DFT-r2SCAN gives the largely disordered Y₃Nb/a-ZrO₂ interface (remark: a learned potential made the glass) a work function of the separated electrode of 2.962 eV and an unrelaxed work of separation of 4.734 J m⁻². DFT-r2SCAN predicts that the largely disordered Zr₃Ir/a-ZrO₂ interface, interfacial oxygen 4.5 nm⁻² (remark: a learned potential made the glass) has a work function of the separated electrode of 3.628 eV. DFT-r2SCAN gives the crystalline CuPt/a-ZrO₂ interface, interfacial oxygen 4.5 nm⁻² (remark: a learned potential made the glass) a work function of the separated electrode of 6.242 eV and an unrelaxed work of separation of 2.025 J m⁻². DFT-r2SCAN gives La3Ti on amorphous Al2O3 (remark: a learned potential made the glass) a work function of the separated electrode of 2.688 eV. DFT-r2SCAN predicts that crystalline NbW on amorphous ZrO2 (remark: a learned potential made the glass) has a work function of the separated electrode of 4.631 eV and an unrelaxed work of separation of 3.179 J m⁻². DFT-r2SCAN predicts that the crystalline Mo₃WN₄/a-HfO₂ interface, interfacial oxygen 2 nm⁻² (remark: a learned potential made the glass) has a work function of the separated electrode of 4.898 eV and an unrelaxed work of separation of 3.215 J m⁻². DFT-r2SCAN gives crystalline AlOs on amorphous Al2O3 with 7 O/nm² between them (remark: a learned potential made the glass) a work function of the separated electrode of 5.019 eV and an unrelaxed work of separation of 2.918 J m⁻². DFT-r2SCAN predicts that the crystalline ReTa/a-ZrO₂ interface, interfacial oxygen 7 nm⁻² (remark: a learned potential made the glass) has a work function of the separated electrode of 5.067 eV and an unrelaxed work of separation of 3.480 J m⁻². DFT-r2SCAN gives the crystalline Re/a-Al₂O₃ interface, interfacial oxygen 4.5 nm⁻² (remark: a learned potential made the glass) a work function of the separated electrode of 5.262 eV and an unrelaxed work of separation of 1.344 J m⁻². DFT-r2SCAN predicts that the crystalline Mo₃Ta/a-HfSiO₄ interface, interfacial oxygen 2 nm⁻² (remark: a learned potential made the glass) has a work function of the separated electrode of 4.710 eV and an unrelaxed work of separation of 2.075 J m⁻². DFT-r2SCAN predicts that the largely disordered Al/a-ZrO₂ interface, interfacial oxygen 7 nm⁻² (remark: a learned potential made the glass) has a work function of the separated electrode of 4.446 eV. DFT-r2SCAN gives the largely disordered Pd₃Lu/a-Al₂O₃ interface, interfacial oxygen 7 nm⁻² (remark: a learned potential made the glass) a work function of the separated electrode of 3.842 eV.